First-principles data

Calculations on Ag2CdI4 [P-42m] with PET-MAD-S 1.6 (machine-learned potential) yield an enthalpy of formation of -0.62 eV/atom. With DFT-HSE06, we obtain for HfTa3Ga4Sb4 [I4mm] an enthalpy of formation of -0.26 eV/atom. With SevenNet-l3i5 (machine-learned potential), we obtain for Rb2ZnCdOSe2 [Cm] an enthalpy of formation of -1.04 eV/atom. With optB88-vdW, we obtain for BiSbSe3 [P2/m] an enthalpy of formation of -0.33 eV/atom.